Computed values

(001)-oriented BiO6Pb2Ru surface [P2_1/c, no. 14], film thickness 16.6 Å; LDA (remark: not the ground state); net spin moment: 0.2 μB/atom
LuZnSn2 [P4/nmm], (100) surface, 8.5 Å film; vdW-DF2 (remark: doubtful: it includes the strain energy of another functional's geometry); surface energy per unit area: 0.6 J/m2
MgPSn, slab cut parallel to the (10-11) plane, film thickness ~8 Å, plane indexed on the ordered lattice; LDA; E_vac − EF: 4.4 eV
Cd3S3Te2Zn2 [Cm, no. 8]; Stillinger-Weber (force field); min. optical phonon freq. at Γ (imag. as negative): 70.68 cm^-1
WMn2Si [P4/mmm], neutral Si vacancy, 32-atom cell, from the pure elements; r2SCAN; E_form: 4.0 eV
TiS [P63/mmc], (11-20) surface, 11.2 Å film; MACE-MPA-0 (machine-learned potential); surface energy per unit area: 1.1 J/m2
Ge5Si7 [Pm], As substituting for Ge (site 1 of 5), 1 in 10; HSE06; computed largest spacing between adjacent energy levels near the Fermi level: 0.828 eV; computed electronic gap between occupied and empty levels: 0.000 eV
(101)-oriented tetragonal rutile vanadium dioxide surface, film thickness 9.5 Å; HSE06; net spin moment: 0.3 μB/atom
Fe3Pt2Si2 [C2/m, no. 12]; PBEsol; formation enthalpy: -0.4 eV per atom
TiIr8 [I4/mmm], (110) surface, 11.5 Å film; LDA; density of electronic states g(E) within roughly 0.2 eV on either side of the Fermi level: 1.232 states/eV per atom
(100)-oriented Fe5Ga surface [Cmmm, no. 65], film thickness 5.9 Å; PBEsol; density of electronic states g(E) within roughly 0.2 eV on either side of the Fermi level: 1.007 states/eV per atom; spin polarisation near the Fermi level: -27.31 %; largest local magnetic moment (spin contribution): 2.538 μB
CHf2N3Nb2 [P4/mmm, no. 123], neutral V_N center (next to 4 Hf and 2 Nb), 32-site supercell; r2SCAN; avg. 1NN radial relaxation around the defect (+ outward, − inward): -0.021 Å; maximum host-atom displacement: 0.075 Å